formula; case; functional; remark; result
clean (111) facet of Cu; "reaction [C4H9S]* + HfCp(OMe)3 → OMe* + [C4H9S]Hf(C5H5)(OMe)2 (HfCp(OMe)3 = (cyclopentadienyl)trimethoxohafnium) at a full inhibitor layer of butanethiol (bound by BuSH → C4H9S* + ½ H2; 6.1 per nm²), 1.48 nm² supercell"; rev-vdW-DF2//r²SCAN+rVV10; "not checked against measurements; a surface atom is drawn up, over an unknown barrier; an inhibitor lifts off the surface, over an unknown barrier; from a constrained structure, not a true saddle"; "transition-state energy relative to the separated reactants 3.37 eV; E_TS − E_IS, with the adsorbed state as initial state (IS) 3.76 eV"
amorphous HfO2 with 6.7 OH/nm²; "reaction [C4H9S]* + HfCp(OMe)3 → OMe* + [C4H9S]Hf(C5H5)(OMe)2 (HfCp(OMe)3 = (cyclopentadienyl)trimethoxohafnium) at a full inhibitor layer of butanethiol (bound by BuSH + OH* → C4H9S* + H2O; 3.3 per nm²), 1.19 nm² supercell"; HSE06-D3(BJ)//r²SCAN+rVV10; "not checked against measurements; from a constrained structure, not a true saddle; one patch of a glass that a learned potential made"; "transition-state energy relative to the separated reactants -0.43 eV; E_TS − E_IS, with the adsorbed state as initial state (IS) 0.35 eV"
clean (0001) facet of Ru; "reaction Ru(acac)3 → C15H20O6Ru* + H* (by C-H scission; Ru(acac)3 = tris(acetylacetonato)ruthenium), 1.57 nm² supercell"; RPBE//r²SCAN+rVV10; r2SCAN+rVV10 missed its lab check on barriers; transition-state energy relative to the separated reactants 1.44 eV
clean (110) facet of W; "reaction Ta(NMe2)5 → Ta(NMe2)4* + NMe2* (Ta(NMe2)5 = pentakis(dimethylamido)tantalum) at a full inhibitor layer of butanethiol (bound by BuSH → C4H9S* + ½ H2; 6.1 per nm²), 1.48 nm² supercell"; optB88-vdW//r²SCAN+rVV10; "not checked against measurements; a surface atom is drawn up, over an unknown barrier; from a constrained structure, not a true saddle; its electronic state is in doubt"; "transition-state energy relative to the separated reactants 9.89 eV; E_TS − E_IS, with the adsorbed state as initial state (IS) 10.64 eV; change in transition-state energy on inhibition, inhibited minus uninhibited, most favourable site on each surface 11.84 eV"
amorphous SiO2 with 4.1 OH per nm²; "reaction O-[C3H9Si]* + AlH3(NMe3) → O-AlH2(NMe3)* + [C3H9Si]H (AlH3(NMe3) = trihydrido(trimethylamine)aluminium) at a full inhibitor layer of (dimethylamino)trimethylsilane (bound by SiMe3(NMe2) + H* → SiC3H9* + C2H7N; 2.8 per nm²), 1.45 nm² cell"; optB88-vdW//r²SCAN+rVV10; "not checked against measurements; one patch of a glass that a learned potential made; the slab has a lower form"; "transition-state energy relative to the separated reactants 0.51 eV; E_TS − E_IS, with the adsorbed state as initial state (IS) 1.11 eV; E(adsorbed products) − E(separated reactants) -0.60 eV; ΔE_rxn (separated reactants → separated products) -0.45 eV"
TiN(111) + 1 ML O (next-layer N sites) + 1/3 ML H (on O); reaction O-H* + Mo(C6H6)2 → O-Mo(C6H6)(C6H6·H)*, 0.93 nm² supercell; RPBE//r²SCAN+rVV10; "r2SCAN+rVV10 missed its lab check on barriers; a lower path may exist; a structure isn't fully relaxed; the path was followed in a higher electronic state"; transition-state energy relative to the separated reactants 2.51 eV